DFT results

| compound | symmetry | case | theory | remark | result |
|---|---|---|---|---|---|
| Al | Fm3̄m | complex of substitutional Mn_Al with off-centre F_Al, 108 atoms in the defect-free supercell | RPBE on rescaled r²SCAN geometries | the same calculation in r2SCAN missed its lab check on indium's pairs in Cu and Ag; takes r2SCAN's k-mesh correction, which is too large for this functional; may include binding to the vacancy beside F; may not be converged with the k-mesh | Eb of the most stable configuration found (Eb > 0 for attraction) 0.096 eV |
| bare TiN(100) | - | C atom (bonded to 3 C) of intact adsorbed Pt(MeCp)Me3, coverage 0.86 per nm² | RPBE ΔSCF on r²SCAN+rVV10 geometries | its lab check passed, but had no case like this; partly dissociated, with a bond stretched by over 18% | binding energy of the C 1s photoemission line (zero at the Fermi level, calibrated using one measured line) 284.72 eV |
| RhSi | Pnma | free-standing 0.31 nm thick (010) film, 2 atomic layers | RPBE on rescaled r²SCAN geometries | - | Fermi-level DOS per atom 0.563 states/(eV atom) |
| intermetallic RuTi | Pm3̄m | Cu diffusion by exchange with a vacancy, on the Ru sublattice, in a pair with one Ru vacancy | r2SCAN meta-GGA | - | Bader charge on Cu at the saddle point -0.91 e; Cu magnetic moment at the saddle point 0.0 μB; saddle-point relaxation volume 1.1 Å³; d_min(Cu-Ti) at the TS 2.60 Å; d_min(Cu-Ru) at the TS 2.94 Å |